At the DFT (PBEsol) level, Ga3Nb6N2 in No. 193 (partner: Zn(0001), face: (0 0 1)) shows a work of adhesion to Zn(0001) by PBEsol of 3.15 J/m² and a wetting ratio with Zn(0001) by PBEsol of 3.26.
According to r2SCAN meta-GGA, TiBaNaSbO6 in No. 129 has an energy of formation of -2.56 eV per atom.
According to r²SCAN with HSE06 band edges, rhenium monosilicide/silicon(111) has an electron barrier of 0.395 eV and a hole barrier of 0.724 eV.
At the r²SCAN+rVV10 with HSE06 band edges level, Pm-3m TaIr3(111) on R-3c Al2O3(0001) (remark: this method failed a lab check: a barrier's change between two metals on one substrate) shows an electron barrier of 4.08 eV and a hole barrier of 4.12 eV.
According to r²SCAN+rVV10, the indium(001)–platinum ditelluride monolayer interface has a unrelaxed work of separation of 0.518 J/m², a spacing of 3.01 Å, a work function of the contact of 4.11 eV and a change of vacuum level on adding the sheet of 0.408 eV.
At the r²SCAN+rVV10 with HSE06 band edges level, Fm-3m SrF2(110) on F-43m GaAs(110) shows a valence offset (film less substrate) of -6.24 eV and a conduction offset (film less substrate) of 1.53 eV.
According to r²SCAN+rVV10, a cubic Laves phase PrPt2(111)/trigonal BaMg2Sb2(0001) junction (remark: this method failed a lab check: work of separation) has a work of separation of 2.05 J/m².
At the r2SCAN meta-GGA level, LiSi2N3 in No. 169 shows a net moment of 0.00 μB per atom.
According to r2SCAN meta-GGA, amorphous SiO2/HfO2 with a dipole layer of Pm oxide (remark: a learned potential made the glass) has an added thickness of 2.66 Å and an energy per cation from its crystalline oxide of -0.294 eV.
At the r²SCAN+rVV10 level, a cubic iridium(100)/cubic SnF3(100) junction shows a shortest distance across of 2.15 Å and an interface dipole of -1.34 eV.
According to r²SCAN+rVV10, a tetragonal tin dioxide (110)/cubic cesium lead fluoride (110) junction, fit 2 has a work of separation of 1.26 J/m², a shortest distance across of 2.02 Å and an interface dipole of 1.82 eV.
At the r²SCAN+rVV10 with HSE06 band edges level, a fcc gold(111)/zinc-blende beryllium telluride (111)A stack, fit 4 (remark: this method failed a lab check: a barrier's change between two metals on one substrate) shows an electron barrier of 1.83 eV and a hole barrier of 0.559 eV.
According to r²SCAN+rVV10, a tetragonal Ti5Si4(001)/cubic rubidium chloride (100) junction (remark: this method failed a lab check: work of separation) has a work of separation of 0.878 J/m².
At the r²SCAN+rVV10 level, a cubic LuRh2(110)/cubic strontium oxide (100) junction, fit 2 shows a shortest distance across of 2.15 Å and an interface dipole of 2.91 eV.
According to r²SCAN+rVV10, lanthanum oxybromide in No. 129 has a shear modulus of 35 GPa and a Young's modulus of 87 GPa.
At the r²SCAN with HSE06 band edges level, a-HfSiO4 with an AlPt metal gate (remark: a learned potential made the glass; doubtful) shows a hole barrier of 4.37 eV.
According to r²SCAN+rVV10, an olivine-type beryllium aluminate (100)/orthorhombic barium metasilicate (001) junction has a work of separation of 2.57 J/m², a shortest distance across of 1.76 Å and an interface dipole of 1.77 eV.
According to a dielectric-dependent hybrid + SOC, β-Al0.5In0.25Ga1.25O3/β-(Al0.375Ga0.625)2O3 on β-Ga2O3(010) has an electron barrier from the first layer into the second of 0.542 eV, a calculated first layer's gap of 5.17 eV and a calculated second layer's gap of 5.78 eV.
At the r²SCAN+rVV10 level, a monoclinic lutetium niobate (010)/tetragonal platinum(II) sulfide (112) junction, fit 2 shows a work of separation of 0.706 J/m², a shortest distance across of 2.12 Å and an interface dipole of -0.637 eV.
According to HSE06 + SOC, In0.9375Ga0.0625As/InP on In0.625Al0.375As(001) has an electron barrier from the first layer into the second of 0.462 eV, a hole barrier from the first layer into the second of 0.505 eV, a calculated first layer's gap of 0.341 eV and a calculated second layer's gap of 1.31 eV.
According to r²SCAN+rVV10, Pm-3m TiIr3(110) on F-43m AlP(110) has a shortest distance across of 2.18 Å and an interface dipole of -0.0668 eV.
At the r²SCAN+rVV10 level, a cubic strontium fluoride (111)/zircon-type terbium phosphate (100) junction shows a work of separation of 0.994 J/m², a shortest distance across of 2.14 Å and an interface dipole of 0.0504 eV.
According to r²SCAN+rVV10 with HSE06 band edges, Fm-3m NaBr(100) on I4mm Pb2ZrTiO6(110) [perovskite (100)] has a valence offset (film less substrate) of 0.0674 eV.
According to r²SCAN+rVV10 with HSE06 band edges, cubic sodium chloride (100)/hexagonal manganese telluride (10-10), fit 2 has a valence offset (film less substrate) of -2.34 eV and a conduction offset (film less substrate) of 3.28 eV.